Simulation summary

RbPbSbO4 (P21/m)
functional: r2SCAN
mh* along b: 5.1 m_0
effective hole mass 3° away from the [10−1] direction: 21 m_0
effective hole mass 8° away from the [101] direction: 32 m_0

ordered Mg2Sn0.5Ge0.5 (P4/mmm)
functional: r2SCAN
ab-plane hole mass: 0.29 m_0
hole effective mass along [001]: 0.34 m_0

Zn(IO3)2·2H2O (P-1)
functional: r2SCAN+rVV10
hole effective mass mh* at 7° from [010]: 1.9 m_0
valence-band hole effective mass at an angle of 9° to the reciprocal axis c*: 3.3 m_0
mh* (5° from a*): 20 m_0

K2NaPaTe4 (P2/m)
functional: r2SCAN+rVV10
effective hole mass 12° away from the [101] direction: 2.1 m_0
mh* along b: 2.4 m_0
effective hole mass 16° away from the [10−1] direction: 3.6 m_0

LiAcOsH6 (P-6m2)
functional: r2SCAN
ab-plane hole mass: 4.3 m_0
hole effective mass along [001]: 1.1 m_0

LiNdBe2H8 (P-3)
functional: r2SCAN
ab-plane hole mass: 1.0 m_0
hole effective mass along [001]: 1.1 m_0

Li(NH3)At (P21)
functional: r2SCAN+rVV10
hole mass along the a-axis: 0.61 m_0
mh* along b: 3.7 m_0
effective hole mass along the ab-plane normal: 13 m_0

C5H8N4O2 (Pca21)
functional: r2SCAN+rVV10
hole effective mass along [001]: 12 m_0
hole mass along the a-axis: 32 m_0

K2TlBr3 (Immm)
functional: r2SCAN+rVV10
mh* along b: 0.33 m_0
hole mass along the a-axis: 12 m_0

Sr2RuSbO6 (P21/c)
functional: r2SCAN
mh* along b: 5.5 m_0
effective hole mass along a direction tilted 6° from the c axis: 26 m_0
mh* (6° from a*): 42 m_0

SrCaPCl (P3m1)
functional: r2SCAN+rVV10
ab-plane hole mass: 3.4 m_0

Ba5Ga2Se8 (Cmce)
functional: r2SCAN+rVV10
hole effective mass along [001]: 0.56 m_0
mh* along b: 4.4 m_0
hole mass along the a-axis: 13 m_0

C15H12Br2N2 (P-1)
functional: r2SCAN+rVV10
effective hole mass 14° away from the [10−1] direction: 3.2 m_0
effective hole mass 17° away from the [101] direction: 6.2 m_0
effective mass of holes at 7° to the ac-plane normal: 17 m_0

SrGeOsO6 (C2)
functional: r2SCAN
mh* along b: 9.5 m_0
effective hole mass along a direction tilted 4° from the c axis: 9.6 m_0

Li8Ta2O9 (P-1)
functional: r2SCAN
hole effective mass mh* at 2° from [100]: 6.8 m_0
effective mass of holes at 2° to the ac-plane normal: 8.9 m_0
valence-band hole effective mass at an angle of 3° to the reciprocal axis c*: 32 m_0

K2EuTa5O15 (Pbam)
functional: r2SCAN
hole effective mass along [001]: 2.4 m_0
hole mass along the a-axis: 4.7 m_0
mh* along b: 43 m_0

Cu4HfS4 (I-42m)
functional: r2SCAN
ab-plane hole mass: 2.1 m_0
hole effective mass along [001]: 2.7 m_0

NaFeTiS3 (P21/m)
functional: r2SCAN
mh* along b: 2.2 m_0
hole effective mass mh* at 10° from [100]: 6.2 m_0
valence-band hole effective mass at an angle of 10° to the reciprocal axis c*: 23 m_0

C10H11MnO3 (P21/m)
functional: r2SCAN+rVV10
effective hole mass along a direction tilted 10° from the c axis: 8.7 m_0
mh* along b: 21 m_0
mh* (10° from a*): 23 m_0

C18H16O4S2 (P-1)
functional: r2SCAN+rVV10
mh* (15° from a*): 2.1 m_0
effective hole mass 6° away from the [1−1−1] direction: 9.5 m_0

yttrium orthoscandate (Ibca)
functional: r2SCAN
hole mass along the a-axis: 2.4 m_0
hole effective mass along [001]: 3.9 m_0
mh* along b: 6.4 m_0

NaTlCaCl4 (Imma)
functional: r2SCAN+rVV10
hole mass along the a-axis: 1.1 m_0
mh* along b: 1.1 m_0
hole effective mass along [001]: 24 m_0

ScGaS2 (P63/mmc)
functional: r2SCAN
ab-plane hole mass: 0.38 m_0
hole effective mass along [001]: 0.17 m_0

LiBiSeS (R3m)
functional: r2SCAN
ab-plane hole mass: 1.3 m_0
hole effective mass along [001]: 0.62 m_0

aluminum orthoniobate (Pnc2)
functional: r2SCAN
hole effective mass along [001]: 0.99 m_0
hole mass along the a-axis: 3.9 m_0
mh* along b: 8.9 m_0

RbNa2Cd2F7 (I4/mmm)
functional: r2SCAN
ab-plane hole mass: 0.74 m_0

TeS2 (P-3m1)
functional: r2SCAN+rVV10
ab-plane hole mass: 0.58 m_0
hole effective mass along [001]: 0.50 m_0

C10H12ClNO2 (P-1)
functional: r2SCAN+rVV10
effective hole mass 28° away from the [01−1] direction: 3.0 m_0
effective hole mass 27° away from the [110] direction: 7.2 m_0
effective hole mass 26° away from the [1−1−1] direction: 19 m_0

Cs5AgBi2 (R-3m)
functional: r2SCAN+rVV10
ab-plane hole mass: 1.0 m_0
hole effective mass along [001]: 0.97 m_0

Rb2AgAsS4 (Fddd)
functional: r2SCAN+rVV10
hole mass along the a-axis: 0.93 m_0
mh* along b: 3.4 m_0
hole effective mass along [001]: 8.2 m_0

Rb2KMoO4 (C2)
functional: r2SCAN+U
hole mass along the a-axis: 4.2 m_0
effective hole mass along the ab-plane normal: 15 m_0
mh* along b: 20 m_0

Cu2Co3Mn3O16 (Cm)
functional: r2SCAN+U
hole effective mass mh* at 3° from [100]: 7.9 m_0
valence-band hole effective mass at an angle of 3° to the reciprocal axis c*: 9.3 m_0
mh* along b: 13 m_0